First-principles data

compound, case, theory, remark, result
ReO3 on AlGaN2(10-10), -, r2SCAN with HSE06 band edges, this method failed its lab check, n-type barrier height 0.66 eV; p-type barrier height 3.52 eV
"HfN(111)//GaN(0001) interface, C on N site", 2.85×10¹⁴/cm², HSE, the reference site may not be converged; a lone dopant may differ; an idealized interface; the same calculation in r2SCAN failed its lab check on Si and Ge, dopant energy at the interface relative to that in bulk GaN -2.28 eV; dopant energy at the interface relative to that in bulk HfN 0.32 eV; E(dopant in HfN) − E(dopant in GaN) -2.60 eV